Formula  Symmetry  Method  Result
Ba2PdPt4Ga3  P-4m2  r2SCAN  unscreened plasma energy of free electrons 3.93 eV; least unscreened plasma energy over polarisations 2.10 eV; lowest plasmon 11.82 eV; plasmonic quality −ε1/ε2 at 633 nm 0.13; sunlight absorbed by an opaque piece 41 %; daylight through a 10 nm film 34 %
RhPdZn$_{2}$  No. 123  r2SCAN  unscreened plasma energy of free electrons 5.71 eV; least unscreened plasma energy over polarisations 5.58 eV; lowest plasmon 18.81 eV; plasmonic quality −ε1/ε2 at 633 nm 0.25; sunlight absorbed by an opaque piece 40 %; daylight through a 10 nm film 28 %
Fe$_{2}$Co$_{4}$GaSi  No. 166  r2SCAN  unscreened plasma energy of free electrons 5.66 eV; least unscreened plasma energy over polarisations 5.30 eV; lowest plasmon 1.22 eV; width of clear window above plasmon 0.00 eV; sunlight absorbed by an opaque piece 41 %; daylight through a 10 nm film 12 %
MnRhPdZn  No. 216  r2SCAN  unscreened plasma energy of free electrons 4.06 eV; sunlight absorbed by an opaque piece 42 %; daylight through a 10 nm film 21 %; mean interband ε2 from 800 to 2500 nm 36
Ca2IrSi  Amm2  r2SCAN  unscreened plasma energy of free electrons 3.78 eV; least unscreened plasma energy over polarisations 1.74 eV; lowest plasmon 7.66 eV; plasmonic quality −ε1/ε2 at 633 nm 0.30; sunlight absorbed by an opaque piece 48 %; daylight through a 10 nm film 34 %
La$_{4}$Au  No. 139  r2SCAN  unscreened plasma energy of free electrons 3.52 eV; least unscreened plasma energy over polarisations 2.36 eV; lowest plasmon 9.51 eV; plasmonic quality −ε1/ε2 at 633 nm 0.27; sunlight absorbed by an opaque piece 37 %; daylight through a 10 nm film 21 %
HfTi$_{4}$Cu  No. 123  r2SCAN  unscreened plasma energy of free electrons 3.34 eV; least unscreened plasma energy over polarisations 3.14 eV; lowest plasmon 16.67 eV; plasmonic quality −ε1/ε2 at 633 nm 0.29; sunlight absorbed by an opaque piece 38 %; daylight through a 10 nm film 25 %
TiPt$_{5}$Al  No. 123  r2SCAN  unscreened plasma energy of free electrons 4.16 eV; least unscreened plasma energy over polarisations 2.97 eV; lowest plasmon 22.38 eV; sunlight absorbed by an opaque piece 40 %; daylight through a 10 nm film 9 %; width of hyperbolic range 0.06 eV
CsCl-type LiAu  No. 221  r2SCAN  unscreened plasma energy of free electrons 7.68 eV; lowest plasmon 7.79 eV; plasmonic quality −ε1/ε2 at 633 nm 1.6; sunlight absorbed by an opaque piece 20 %; daylight through a 10 nm film 27 %; mean interband ε2 from 800 to 2500 nm 27
CaNi$_{2}$Si$_{3}$  No. 12  r2SCAN  unscreened plasma energy of free electrons 3.89 eV; least unscreened plasma energy over polarisations 2.12 eV; lowest plasmon 17.27 eV; sunlight absorbed by an opaque piece 43 %; daylight through a 10 nm film 27 %; width of hyperbolic range 0.00 eV
Zr$_{4}$RhCd  No. 123  r2SCAN  unscreened plasma energy of free electrons 3.61 eV; least unscreened plasma energy over polarisations 2.59 eV; lowest plasmon 14.31 eV; sunlight absorbed by an opaque piece 41 %; daylight through a 10 nm film 18 %; width of hyperbolic range 0.00 eV
Sr$_{3}$Au$_{4}$Sn$_{2}$  No. 12  r2SCAN  unscreened plasma energy of free electrons 3.58 eV; least unscreened plasma energy over polarisations 2.43 eV; lowest plasmon 11.18 eV; plasmonic quality −ε1/ε2 at 633 nm 0.15; sunlight absorbed by an opaque piece 44 %; daylight through a 10 nm film 30 %